Calculated properties

| crystal | symmetry | case | method | remark | result |
|---|---|---|---|---|---|
| Al2PAs | R3m | neutral Al-on-As antisite, under +1.2% of biaxial strain in the (0001) plane ({111} on the underlying cubic axes), 28-atom cell | r²SCAN+rVV10 | - | net spin magnetization integrated over the cell 2 μB; maximum site-projected spin moment 0.168 μB |
| MgZn2Te3 | P-4m2, #115 | neutral v_Zn (site 2 of 2), supercell size: 24 atoms | LDA | doubtful | net spin magnetization integrated over the cell 0.293 μB; maximum site-projected spin moment 0.073 μB |
| WMoS2Se2 | Pm, #6 | Sb_Se (site 1 of 4), substituted fraction x = 1/8 | PBE+D3(BJ) | doubtful | net spin magnetization integrated over the cell 0.202 μB; maximum site-projected spin moment 0.030 μB |
| Pb2HfTiO6 | P4mm, #99 | Ga_Pb, substituted fraction x = 1/6 | r2SCAN | - | net spin magnetization integrated over the cell 1 μB; maximum site-projected spin moment 0.151 μB |
| calcite-type MgCO3 | - | neutral v_C, supercell size: 40 atoms | PBE | - | net spin magnetization integrated over the cell 4 μB; maximum site-projected spin moment 1.020 μB |
| ZrSn4S10 | P-3m1 | neutral Sn interstitial, 45-atom cell | PBE+D3(BJ) | doubtful | net spin magnetization integrated over the cell 0.005 μB |
| ZrSiC2 | P3m1, #156 | neutral v_Zr (site 2 of 3), supercell size: 36 atoms | PBE | doubtful | net spin magnetization integrated over the cell 0.483 μB; maximum site-projected spin moment 0.062 μB |
| ScAlO3 | R3c | Zr substituting for Sc, 25% Zr | PBEsol | - | net spin magnetization integrated over the cell 1 μB; maximum site-projected spin moment 0.234 μB |
| Cs5RbCl6 | P-3m1 | neutral H interstitial, 36-atom cell | PBE+D3 | - | net spin magnetization integrated over the cell 1 μB; maximum site-projected spin moment 0.830 μB |
| B2S2Te | I4_1md, #109 | As_S, substituted fraction x = 1/12 | LDA | doubtful | net spin magnetization integrated over the cell 0.032 μB; maximum site-projected spin moment 0.008 μB |
| In2GaAlN4 | P3m1, #156 | neutral v_Al, supercell size: 32 atoms | r2SCAN | - | net spin magnetization integrated over the cell 3 μB; maximum site-projected spin moment 0.635 μB |
| KLaTi2O6 | Amm2 | neutral Ti vacancy, 30-atom cell | PBE | - | net spin magnetization integrated over the cell 4 μB; maximum site-projected spin moment 0.609 μB |
| spinel ZnGa2O4 | - | neutral v_Ga, supercell size: 28 atoms | LDA | - | net spin magnetization integrated over the cell 3 μB; maximum site-projected spin moment 0.271 μB |
| CdZn4Se5 | Cm | I substituting for Se (site 5 of 5), 1 in 15 | HSE06 | doubtful | net spin magnetization integrated over the cell 0.496 μB; maximum site-projected spin moment 0.032 μB |
| GeCrTe3 | - | neutral v_Te in a sheet, supercell size: 30 atoms | r2SCAN | - | net spin magnetization integrated over the cell 18 μB; maximum site-projected spin moment 3.463 μB |
| LiGaS2 | P-3m1, #164 | P_S, substituted fraction x = 1/18 | PBEsol | doubtful: the moment doesn't fit the electron count, so bands are partly filled on this k-mesh | net spin magnetization integrated over the cell 0.770 μB; maximum site-projected spin moment 0.128 μB |
| Zn2NCl | P3m1, #156 | neutral Cl_i, biaxially strained by +2% in the (0001) plane (ordered-cell indices), supercell of 36 atoms | LDA | - | net spin magnetization integrated over the cell 1.007 μB; maximum site-projected spin moment 0.926 μB |
| Be2Al3GaO8 | Pm, #6 | neutral v_Al (site 1 of 3), supercell size: 42 atoms | PW91 | - | net spin magnetization integrated over the cell 3 μB; maximum site-projected spin moment 1.018 μB |
| Gd2O3 | Ia-3 | Cl substituting for O, 1 in 24 | r²SCAN+D4 | - | net spin magnetization integrated over the cell 113 μB; maximum site-projected spin moment 6.885 μB |
| Mg3STe2 | P3m1, #156 | Bi_Te (site 1 of 2), substituted fraction x = 1/8 | PBEsol | doubtful: the moment doesn't fit the electron count, so bands are partly filled on this k-mesh | net spin magnetization integrated over the cell 0.775 μB; maximum site-projected spin moment 0.247 μB |
| NaTiSi2O6 | C2/c, #15 | neutral v_O (site 2 of 3), supercell size: 40 atoms | PBE | - | net spin magnetization integrated over the cell 4 μB; maximum site-projected spin moment 0.914 μB |
| AlInGa2O6 | R3, #146 | Hg_Al, substituted fraction x = 1/4 | PBEsol | - | net spin magnetization integrated over the cell 1 μB; maximum site-projected spin moment 0.187 μB |
| Mo4SSe7 | P3m1 | neutral Mo vacancy (site 2 of 4), 36-atom cell | PBE+D3(BJ) | doubtful: the moment doesn't fit the electron count, so bands are partly filled on this k-mesh | net spin magnetization integrated over the cell 0.740 μB; maximum site-projected spin moment 0.124 μB |
| ordered In0.75Ga0.25P | Cm, #8 | neutral v_In (site 1 of 3), supercell size: 32 atoms | PBEsol | doubtful: the moment doesn't fit the electron count, so bands are partly filled on this k-mesh | net spin magnetization integrated over the cell 0.801 μB; maximum site-projected spin moment 0.111 μB |